First-principles data

Calculations on HgZn2Te3 in No. 1 (+1.2% axial strain in the [001] direction) with DFT-r2SCAN yield a maximum distance from Hg to its first-shell neighbors of 3.079 Å and an average transverse strain of -0.464 %. With DFT-HSE06, we obtain for Hg4Au3AgS4 in No. 2 a maximum distance from Hg to its first-shell neighbors of 2.623 Å. With DFT-HSE06, we obtain for Hg2AuAg3O8 in No. 2 (-1% axial strain in the [100] direction) a maximum distance from Hg to its first-shell neighbors of 2.592 Å and an average transverse strain of 0.364 %. With DFT-r2SCAN, we obtain for HgAg2GeSe4 in No. 31 (+2% equibiaxial strain in (001)) a maximum distance from Hg to its first-shell neighbors of 2.758 Å and a lattice strain Δd/d0 of the (001) planes of -1.646 %. Calculations on PbTl2HgBr4 in No. 12 (-1% equibiaxial strain in (100)) with DFT-r2SCAN yield a maximum distance from Hg to its first-shell neighbors of 3.833 Å and a lattice strain Δd/d0 of the (100) planes of 1.613 %. Calculations on Hg2Sn4S3Te3 in No. 6 (at p = 1 GPa) with DFT-HSE06 yield a maximum distance from Hg to its first-shell neighbors of 2.508 Å and a relative volume change of -2.439 %. Calculations on Hg2TeS in No. 1 (+3.6% axial strain in the [100] direction) with DFT-PBEsol yield a maximum distance from Hg to its first-shell neighbors of 3.200 Å and an average transverse strain of -0.849 %. With HSE06+D3, we obtain for orthorhombic HgO (-2.4% equibiaxial strain in (010)) a maximum distance from Hg to its first-shell neighbors of 2.029 Å and a lattice strain Δd/d0 of the (010) planes of 2.525 %. With DFT-r2SCAN, we obtain for Cu2HgGeSeTe3 in Cm (-2.4% biaxial strain in the (001) plane) a maximum distance from Hg to its first-shell neighbors of 2.815 Å and a lattice strain Δd/d0 of the (001) planes of 3.033 %. Calculations on Hg2PbBi5 in Cm (+1.6% biaxial strain in the (010) plane) with DFT-PBEsol yield a maximum distance from Hg to its first-shell neighbors of 3.967 Å and a lattice strain Δd/d0 of the (010) planes of -2.155 %. With DFT-r2SCAN, we obtain for ZnHg3Se4 in No. 38 (+1.5% equibiaxial strain in (100)) a maximum distance from Hg to its first-shell neighbors of 2.708 Å and a lattice strain Δd/d0 of the (100) planes of -1.445 %. With DFT-r2SCAN, we obtain for HgCu2SiSeTe3 in No. 8 (+1% equibiaxial strain in (100)) a maximum distance from Hg to its first-shell neighbors of 2.856 Å and a lattice strain Δd/d0 of the (100) planes of -0.645 %.